| crystal | symmetry | case | functional | remark | result |
|---|---|---|---|---|---|
| a-InZnO (In:Zn = 1:5) | - | O atom (bonded to 1 In and 2 Zn; to 1 In and 3 Zn without the defect; 3.17 Å from the defect) at interstitial H (charge -1; as H on metal; nearest metals Zn at 1.7 Å, Zn at 1.7 Å, Zn at 1.9 Å, Zn at 3.1 Å and Zn at 3.2 Å) | HSE06 on r²SCAN geometries | such values missed their lab check; a learned potential made the glass; usually not the lowest form at this charge | ¹⁷O quadrupole coupling constant (C_Q) 1.58 MHz |
| Br-terminated Si(100)-(2×1), one Br per dimer atom | - | etch step (*Si)2(*SiBr)SiBr + Br(g) → (*Si)2SiBr2 + *SiBr• (Br• breaking the Si-Si dimer bond), A = 1.18 nm² per surface cell | HSE06-D3(BJ)//r²SCAN+rVV10 | not checked against measurements; the product isn't quite the equation's; without the halogen atom's spin-orbit coupling | E_rxn at the lowest-energy site found, separated reactants → product -0.43 eV |
| NiAl (nickel monoaluminide) | Pm3̄m, no. 221 | vacancy-assisted osmium migration, on the Ni sublattice, in a pair with one Ni vacancy | PBEsol on r²SCAN geometries | not checked against measurements | solute–vacancy binding energy (positive = attractive) 0.05 eV |
| ferroelectric orthorhombic hafnium oxide | - | complex formed by an interstitial hydrogen atom and a lanthanum-for-hafnium substitution, defect charge -1, electron spin 1/2, point symmetry ~C1 | HSE06 | this charge is never the stable one; the electron may be partly the host's own | total spin population on the H atoms 0.50 electrons; total spin population on the Hf atoms 0.06 electrons; total spin population on the La atoms 0.01 electrons; total spin population on the O atoms 0.43 electrons |
| 2H-aluminum nitride | - | complex formed by a lithium-for-aluminum substitution and a lithium-for-aluminum substitution, charge -1, spin 1/2, about C1 symmetry, nucleus: Al with 4 N at 1.86 to 1.95 Å, 1.95 Å from the atom with the most spin | DD-PBE0 on HSE06 geometries | the ground state is unsure | ²⁷Al quadrupolar coupling constant 8.13 MHz; net unpaired spin inside the atomic Voronoi polyhedron 0.006 electrons |
| clean InAs(001) β2(2×4) | - | neutral Sb atom on As's site, lateral cell area of 2.96 nm² | HSE06-D3(BJ)//r²SCAN+rVV10 | r2SCAN+rVV10 missed its lab check | E_seg (layer 7 → layer 1), negative if favorable -0.32 eV; segregation energy from the seventh atomic layer to the third atomic layer (a fourfold site) (negative if favourable) -0.28 eV; segregation energy from the seventh atomic layer to the third atomic layer (a threefold site next to one anion) (negative if favourable) -0.41 eV; ΔE_seg(7→5), negative = favourable -0.13 eV |
| bare rutile GeO2(110) | - | ordered monolayer of the amine C10H6F17N (R-NH2 → RNH2*, R = 1H,1H,2H,2H-perfluorodecyl) | optB88-vdW on rev-vdW-DF2 geometries | not checked against measurements; sensitive to the slab's thickness; a small difference, which magnifies errors | incremental reaction energy per added molecule (2.24 → 2.80 nm⁻², negative if exothermic) -3.0 eV; incremental reaction energy per added molecule (2.80 → 3.74 nm⁻², negative if exothermic) -1.7 eV |
| hydrogen-passivated germanium (110) surface | - | neutral In atom on Ge's site, lateral cell area of 1.36 nm² | r²SCAN+rVV10 | this method missed its lab check | surface segregation energy referenced to layer 6, negative if favored 0.12 eV; total-energy difference E_2nd layer − E_6th layer -0.04 eV; 6th-to-3rd-layer segregation energy, negative when segregation is favoured 0.01 eV; E_seg, 6th → 4th layer (negative if favorable) -0.02 eV; sixth-to-top-layer segregation energy, site H evolved as ½ H₂ (negative = favourable) -0.20 eV |
| β-Ga2O3 | C2/m | Sn on Ga's site next to a vacancy of Ga, charge 0, spin 1, on the Ga site with 4 O at a mean 1.84 Å and the Ga site with 4 O at a mean 1.84 Å, about C2h symmetry, nucleus: Sn with 6 O at 2.03 to 2.06 Å, part of the defect, 3.68 Å from the atom with the most spin | PBEsol on HSE06 geometries | - | net unpaired spin inside the atomic Voronoi polyhedron -0.001 electrons |
| cubic gallium arsenide | - | complex formed by an arsenic-site vacancy and a copper-for-gallium substitution, charge +1, atom: As with 1 Cu at 2.30 Å and 3 Ga at 2.41 to 2.44 Å, 2.3 Å from the defect | PBEsol ΔSCF on r²SCAN geometries | such values missed their lab check; one k-point can split like atoms by about 0.3 eV | change in arsenic 3d binding energy from its perfect-crystal value -0.25 eV |
| oxygen vacancy near the HfO₂/Ge(001) interface | - | 1.2 Å into the amorphous HfO2 from interface 1, the upper (001) face of Ge against HfO2, at a site bonded to 1 Ge + 1 Hf | HSE06 | one site in one model; a metastable level; not converged with the cell's size; this method missed its lab check | defect level (+1/0) above E_V of germanium 0.33 eV; energy from the +1/0 defect level up to the conduction band minimum of germanium 0.33 eV; thermodynamic transition level ε(+1/0) relative to the valence band maximum of amorphous HfO₂ 2.23 eV; (+1/0) charge transition level below the CBM of amorphous HfO₂ 3.33 eV |
| the gas-phase dissociative electron attachment e⁻ + LaCl2(NHtBu) → LaCl(NHtBu) + Cl⁻ | - | - | B2GP-PLYP-D3(BJ)//ωB97X-D3(BJ) | not checked against measurements | thermochemical threshold E_th(0 K) 1.82 eV |
| cubic scandium oxide | Ia3̄, no. 206 | nitrogen-for-oxygen substitution, net spin moment: 2 μB for charge +3, 1 μB for charge +2 | HISS + one-dimensional multiphonon theory with HSE06 coupling | one charge is never the lowest (negative U); the repulsion is overstated; such values missed their lab check badly, and real capture can be far faster | direct NMP hole capture cross section, 300 K, charge state +2 5.4e-20 cm² |
| V_Si near the interface of SiO₂ on strain-relaxed Si₀.₂₅Ge₀.₇₅(001) | - | 1.0 Å into the Si0.25Ge0.75 from interface 1, at a site bonded to 1 Ge + 1 O + 2 Si, Fermi level at the VBM of Si0.25Ge0.75, against Si | HISS | one site in one model; includes a wider rearrangement of the stack; its rebonding leaves an atom further out short of a bond; not checked against measurements | formation energy of the defect with charge q = +1 3.10 eV |
| Si₄O₅N₂ film on the Si(001) substrate | - | Si atom (bonded to 1 O at 1.63 Å, 2 N at 1.71 to 1.72 Å and 1 Si at 2.42 Å; 1.4 Å from the defect's centre; 1.0 Å into the amorphous Si4O5N2 from the interface) at an N vacancy (charge 0; spin moment 1 μB; 0.4 Å into the amorphous Si4O5N2 from the interface) in a stack | HSE06 | one small model of the interface | ground-state IAO charge of Si 1.20 e |
| α-Al₂O₃(0001) bearing 5.1 terminal OH and 5.1 bridging OH per nm² (hydroxylated) | - | reaction O-H* + WF6 → O-WF5* + HF (first ligand exchange), lateral cell size 1.37 nm² | r²SCAN+rVV10 | charges from the smooth valence density | q_Bader(reacting O) at the TS -1.23 e; q_Bader(reacting H) at the TS 0.73 e; q_Bader(reacting W) at the TS 3.35 e; q_Bader(reacting F) at the TS -0.71 e |
| reaction Si(OH)₂F-OH + H₃PO₄ + H₃O⁺ (Si–O cleavage, aq) | - | 3 more waters included explicitly, 1 mol dm⁻³ etchant with its components already associated, proceeds associatively | B3LYP-D4/C-PCM | this method missed its lab check | increase in Gibbs energy at 25 °C across the pair of points setting the barrier in ωB97M-V 38.1 kJ mol⁻¹ |
| 4H-SiC | P63mc | Cd on Si's site, 4H polytype, charge -1, spin 1/2, on the hexagonal site of Si, about C1 symmetry, nucleus: C with 4 Si at 1.88 to 1.89 Å, 2.87 Å from the atom with the most spin | HSE06 | - | isotropic HFCC for ¹³C 13.0 MHz; dipolar part of the ¹³C hyperfine interaction, (A∥ − A_iso)/2 8.49 MHz; net unpaired spin inside the atomic Voronoi polyhedron 0.073 electrons; local s-channel spin population (PAW-sphere projection) 0.003 electrons; site-projected net spin of p character (PAW sphere) 0.046 electrons |
| chlorine-doped α-Ga₂O₃ (R-3c), 4.17% O-site substitution, 2.6×10²¹ cm⁻³ | - | periodic neutral impurities, r2SCAN lattice of the undoped host, spin-orbit coupling neglected | LAK on r²SCAN geometries | the same calculation in HSE06 missed its lab check | Fermi energy E_F above the valence-band maximum (VBM) 5.639 eV; optical m* for n-type carriers 0.552 m_0; unscreened free-carrier plasma energy 2.54 eV |
| amorphous In-Ga oxide (In:Ga = 1:2) | - | O atom (bonded to 3 In and 1 Ga at 1.86 to 2.39 Å), defect-free, quenched sample 4 | r²SCAN with semicore states | such values missed their lab check; a learned potential made the glass | ¹⁷O quadrupole coupling constant (C_Q) 2.98 MHz |
| hydroxylated anatase TiO₂(001) surface (4.7 terminal OH/nm²) | - | surface O atom (bonded to Ti, and to Ti of the adsorbate; accepting an H bond from O; 0.1 Å above the adsorbate-free surface's top heavy atom) beside the adsorbed product of the step O-H* + Ti(NEt2)4 → O-Ti(NEt2)3* + HNEt2, at a coverage of 0.78/nm² | PBEsol ΔSCF on r²SCAN+rVV10 geometries | its lab check passed, but had no case like this; the real surface's full reconstruction is left out; the product may have lower forms | BE(O 1s) relative to E_vac of the surface prior to adsorption (single-line experimental calibration) 535.61 eV; O 1s chemical shift referenced to the substrate's own O 1s line -0.08 eV |
| uncovered (111) face of platinum | - | surface Pt atom (bonded to 9 Pt, and to N of the adsorbate; 0.1 Å above the adsorbate-free surface's top heavy atom) beside reacted N2O (split into N2 (on Pt) and O (on Pt)), at a coverage of 0.94/nm² | RPBE ΔSCF on r²SCAN+rVV10 geometries | other products may be lower | Pt 4f7/2 binding energy (referenced to the Fermi level, calibrated to one measured line) 71.53 eV; Pt 4f7/2 chemical shift referenced to the substrate's own Pt 4f7/2 line 0.47 eV |
| added sulfur atom in amorphous Ti₄₂Si₈N₅₀ | - | averaged over supercells, no ZPE correction | RPBE on rescaled r²SCAN geometries | not checked against measurements; the glass itself settled at a site, which makes this unsure; a most stable site has a host atom moved to another place, and a lower one may have been missed; a cell of the glass isn't fully settled; the settled glass's own saddles weren't calculated, which makes the barrier unsure; a site's energy may be too low, if the glass itself settled; for H in metallic glasses such barriers are mostly above the measured ones; a learned potential made the glass | energy barrier to diffusion E_diff 3.50 eV |
| oxygen vacancy near the a-La₂O₃/a-SiO₂ interface | - | 3-coordinated site (all La) in amorphous La₂O₃, 2.4 Å away from interface 1 | TASK | one site in one model; the same calculation in HSE06 missed its lab check | effective U for charge state 0 0.15 eV |
| non-crystalline In–Ga–Zn oxide with [In]:[Ga]:[Zn] = 3:1:1 | - | mean spectrum of 8 random O atoms, sample 6, generated by quenching, no defect introduced, smeared by 1 eV, energy axis anchored to the peak position measured for ZnO | LAK with a full core hole on r²SCAN geometries | not checked against measurements; a learned potential made the glass | absolute height of the 1st of 2 peaks in the oxygen K-edge absorption spectrum 1.08 Mb; σ_abs at O K-edge peak 2 of 2 0.76 Mb |
| aqueous-phase scission of the indium–phosphorus bond in In(OH)₂(H₂O)-PH₂ (a molecular model for InP) by HF | - | 1 additional explicit water molecule(s), 1 M etchant, pathway starting with coordination of the new group to the metal | PBE0-D3(BJ)/SMD//B3LYP-D4 | this method missed its lab check; the metal has fewer neighbors than in many solids, so may react far more easily than its film; the metal may hold too few waters; ωB97M-V's barriers on metals are below measured ones | Gibbs energy of activation at 25 °C taken as the largest increase from the reactants or any preceding minimum on or off the reaction path 92.5 kJ mol⁻¹; base-10 logarithm of the per-bond Eyring rate in s⁻¹ at 25 °C and an etchant concentration of 1 mol L⁻¹ -3.4 |
| non-crystalline In–Ga–Zn oxide with [In]:[Ga]:[Zn] = 1:2:1 | - | Ga atom (with a share of the trapped electrons; neighbours O at 1.88, 1.90 and 1.93 Å; nearest metal In at 2.70 Å; 1.42 Å from the defect) at an O vacancy (charge 0; the missing O was bonded to 1 In and 3 Ga; nearest metals Ga at 1.4 Å, In at 2.0 Å, Ga at 2.3 Å, Ga at 2.6 Å and Ga at 3.5 Å) | LAK ΔSCF on r²SCAN geometries | not checked against measurements; a learned potential made the glass | XPS chemical shift ΔE_b of the Ga 2p level relative to its mean in the defect-free film -0.29 eV |
| gas-phase dissociative ionization e⁻ + MnCp(CO)(N2) → Mn(CO)(N2) + Cp⁺ + 2 e⁻ | - | - | B2GP-PLYP-D3(BJ)//ωB97X-D3(BJ) | not checked against measurements; a ground state's spin is unsure; spin-contaminated | thermochemical threshold E_th(0 K) 11.60 eV |
| free-standing α-PbO₂-type (Pbcn) SnO₂(001) slab with 4 cation layers | - | Miller indices referred to a 4.7 × 5.7 × 5.2 Å cell, clean surface | r²SCAN+rVV10 | not checked against measurements; it may have no barrier to the lower form; only metastable | mean metal–ligand bond distance ⟨d⟩ in metal layer 1 numbered from the surface and averaged over the two faces 2.043 angstrom; mean metal–ligand bond distance ⟨d⟩ in metal layer 2 numbered from the surface and averaged over the two faces 2.061 angstrom |
| the gas-phase protolysis GeCl3NH2 + NH3 → GeCl2(NH2)2 + HCl | - | - | CCSD(T)//ωB97X-D3(BJ) | - | molar reaction enthalpy Δ_rH at T = 298 K 33.2 kJ mol⁻¹ |
| reaction of adsorbed Al(CH₃)₃F with adsorbed WF₅ to form adsorbed Al(CH₃)₂F and W(CH₃)F₅ on W(110) | - | - | optB88-vdW//rev-vdW-DF2 | the same calculation in rev-vdW-DF2 missed its lab check; a pose with a barely broken bond is lower; a lower path, on which other bonds change too, may exist; the path's real top is probably higher; a lower minimum lies just before the saddle; only an estimate, as no saddle converged; further bonds break past the saddle | E_act vs. separately adsorbed reactants 0.74 eV |
| CoSi (cobalt monosilicide) | P2₁3, no. 198 | unsupported (111) film with a thickness of 1.77 nm, made, 28-atomic-layer film with inequivalent surfaces, Co termination on top, cleaved 0.71 Å above the next Si plane, at 300 K, current parallel to [101̄], atomic-sphere projection | r2SCAN | magnetic here, unlike the bulk, perhaps spuriously; functionals differ widely on its moments | proportion of the total ballistic conductance G_bal in atomic plane 25 from the top (a plane of cobalt) 3.3 %; proportion of the total ballistic conductance G_bal in atomic plane 26 from the top (a plane of silicon) 1.7 %; proportion of the total ballistic conductance G_bal in atomic plane 27 from the top (a plane of cobalt) 18.1 %; proportion of the total ballistic conductance G_bal in atomic plane 28 from the top (a plane of silicon) 2.1 % |